Simulation summary

At the RPBE on rescaled r2SCAN geometries level, the Ru-Cl pair (Ru on Mo's site and Cl on Mo's site) in Mo [Im-3m] (108-site supercell, 4.76 Å apart, on lattice sites 4.46 Å apart, sharing no host neighbours) (remark: the same calculation in r2SCAN missed its lab check on indium's pairs in Cu and Ag) shows an E_b (positive if bound) of 0.030 eV. According to r2SCAN molecular dynamics, the recoil ejection of F from the surface of H-covered Si(110) (one H on each first-layer Si) after incorporating 0.8 HF units per nm² of surface (kick along the outward normal to the F atom, which has 1 F-Si bond to the surface and is outermost, 1.25 nm² cell at 0 K, one trajectory after a recoil of 7.243 eV) has a maximum attractive force on the departing F atom of 3.85 eV/Å, an upward shift of the fluorine atom where the force is largest of 0.45 angstrom, an emission angle with respect to the normal at the moment the fluorine escapes the surface of 17 degrees, an in-plane E_k of the F recoil as it escapes the surface of 0.08 eV, a substrate kinetic energy as the fluorine atom escapes from the surface of 0.32 eV and a largest slab-atom displacement at the moment the ejected F comes clear of 1.22 angstrom. At the PBEsol on HSE06 geometries level, Mo on Al's site in alpha-Al2O3 [R-3c] (charge +1, spin 1, about C1 symmetry, nucleus: Al with 6 O at 1.85 to 1.98 Å, 3.55 Å from the atom with the most spin, mean of 2 alike) shows a quadrupole coupling constant C_Q(²⁷Al) of 1.43 MHz and a N↑ − N↓ in the atom's Voronoi cell of 0.004 electrons. According to DFT-HSE06, a substitutional Au impurity at the Ti site (Au_Ti) in tetragonal strontium titanium trioxide (net spin 1 μB at charge 0 and 0 μB at charge -1) (remark: one charge is never the lowest (negative U); depends on the cell's size; may include a distortion of the host itself; such energies were too low in their lab check) has a classical (Franck-Condon) emission energy for radiative electron capture at charge 0 of 0.34 eV, a vertical optical ionization energy, electron to the conduction band, initial charge state -1 of 2.76 eV, a vertical transition energy for radiative hole capture, initial charge state -1 of 0.59 eV and a vertical optical ionization energy, hole to the valence band, initial charge state 0 of 3.01 eV. According to r2SCAN ΔSCF on r2SCAN+rVV10 geometries, a surface W atom (bonded to H, O and 10 W, and to O of the adsorbate; 1.1 Å below the adsorbate-free surface's top heavy atom) beside the adsorbed product of the step MeOH → OMe* + H* (MeOH dissociates at a bond to H) on W(110) slab with a p(2×1) array of O adatoms in threefold-coordinated hollows (½ monolayer) (coverage 0.88 per nm²) (remark: its lab check passed, but had no case like this; the product may have lower forms) has a W 4f7/2 core-level binding energy (CLBE, Fermi-level reference, aligned to one measured peak) of 31.75 eV, a W 4f7/2 core-level shift with respect to the substrate line of 0.36 eV, an initial-state W 4f7/2 chemical shift referenced to the substrate signal of 0.48 eV and a W 4f7/2 XPS shift due to final-state effects, measured from the substrate's own peak of -0.12 eV. At the RPBE on r2SCAN geometries level, one impact of a neutral 25 eV Ar atom on hydroxylated m-HfO2(-111) (terminal OH 2.3 nm⁻², bridging OH 2.3 nm⁻²) (incident along the normal, on a line that passes 0.89 Å from O 1.8 Å below the top and 1.97 Å from O 1.3 Å below the top, slab at 0 K, at the moment of the greatest force on the projectile) (remark: not checked against measurements; one trajectory, not a mean) shows a potential energy relative to the slab at rest and the projectile at infinity of 14.11 eV. At the r2SCAN+rVV10 level, yttrium-doped o-HfO2 (Pbcn), dopant content 6.25% of cation sites, compensating oxygen-vacancy content 1.56% of oxygen sites (clamped to the polar phase's (111) plane at +3% biaxial strain, in its own lowest orientation, one quasi-random Hf30Y2O63 cell) shows an average Bader charge per Y atom of 2.25 e, an average Bader charge per Hf atom of 2.73 e and an average Bader charge per O atom of -1.37 e. At the rev-vdW-DF2 level, the decomposition of AlH(CH3)2* to AlH(CH3)* + CH3* on CH3-covered Al/Ni-terminated NiAl(110) at 5.3 CH3/nm² (0.94 nm² cell) (remark: this method puts whole depositions too far uphill) shows a ΔE of reaction with adsorbates at infinite separation of 0.32 eV.